Calculated properties

When the (310) face of monoclinic Sc₅S₂ (space group C2/c) is calculated with r²SCAN+rVV10, the work function φ is 3.21 eV. We ran r²SCAN on the (101̄1) face of hexagonal Al₂ScB₆ (space group P6/mmm) and found that its work function φ is 4.21 eV. We ran r²SCAN on cubic Lu₂O₃ (space group Ia3̄) and found that its volumetric mass density is 9.51 g/cm^3 and its cohesion energy is 7.30 eV atom⁻¹. In experiments on it, the density is 9.423 g/cm³ (cubic, theoretical density). When Ni3Pt (space group Pmmm) is calculated with r²SCAN, the highest magnetic moment on any atom is 0.90 μ_B, the μ0M is 0.69 T, the magnitude of the spin polarisation of the Fermi-level density of states is 74 % and the FM stabilisation energy against the most favourable competing order is 39 meV per magnetic atom. Measurements on Ni0.75Pt0.25 (alloy) find a saturation moment per atom of 0.44 μB.